Computed values

We ran transition-state theory on r²SCAN+rVV10 (no better than guessing on published processes) on the initial uptake of (1-ethyl-1,4-cyclohexadiene)(ethylbenzene)ruthenium after the inhibitor acetylacetone (enol) (100 Pa; a full layer wherever it stays) on pair of bare Ru(0001) and, as its reference, amorphous SiO₂ with 4.1 OH/nm² (precursor supplied at 10 Pa) (remark: this method missed its lab check on sticking probabilities; first steps on ideal surfaces, not a film's selectivity; one patch of a glass that a learned potential made; the limits are for a further step that takes 1 s or no time; the reference surface relaxed to a lower form; the slab has a lower form; this approach missed its lab check on selectivity; uptake on Ru(0001) is rough; uptake on SiO2 is rough) and found that its lower limit of log10 of the uptake-rate ratio Ru(0001)/SiO₂ at 150 °C is -23.7, its lower limit of log10 of the uptake-rate ratio Ru(0001)/SiO₂ at 250 °C is -19.8, its lower limit of log10 of the uptake-rate ratio Ru(0001)/SiO₂ at 350 °C is -16.5, its upper bound for the uptake rate on Ru(0001) relative to that on SiO₂, as log10, at 150 °C is -19.4, its upper bound for the uptake rate on Ru(0001) relative to that on SiO₂, as log10, at 250 °C is -12.6 and its upper bound for the uptake rate on Ru(0001) relative to that on SiO₂, as log10, at 350 °C is -8.9.